gas-phase dissociative electron attachment e⁻ + AsH2Et → AsHEt⁻ + H by ωB97M-V//ωB97X-D3(BJ) (remark: not checked against measurements) -> thermochemical onset at 0 K 2.11 eV